First-principles data

At the PBE+U level, Fe$_{2}$SiO$_{5}$ [Cmc2$_{1}$, No. 36] shows a maximum atom-resolved spin moment of 4.240 Bohr magnetons.
At the HSE06 level, Pb2HfRuO6 [No. 123] (pressure: 3 GPa) (remark: doubtful: the cells may be in different spin or electronic states, so their differences needn't come from the stated change) shows a maximum atom-resolved spin moment of 1.231 Bohr magnetons.